Simulation summary

With r2SCAN meta-GGA, we obtain for ordered ZnGa0.5Al2.5 (space group Cmcm) a width of hyperbolic range of 0.00 eV and a mean interband ε2 from 800 to 2500 nm of 88.
Calculations on Y3Mg3CuGa2 (space group P-62m) with r2SCAN meta-GGA yield a width of hyperbolic range of 0.00 eV and a mean interband ε2 from 800 to 2500 nm of 34.
With r2SCAN meta-GGA, we obtain for Mg2Ag2Zn5Al (space group P4/mbm) a width of hyperbolic range of 0.00 eV and a mean interband ε2 from 800 to 2500 nm of 84.
With r2SCAN meta-GGA, we obtain for LaNiPtZn (space group R3m) a width of hyperbolic range of 0.00 eV and a mean interband ε2 from 800 to 2500 nm of 35.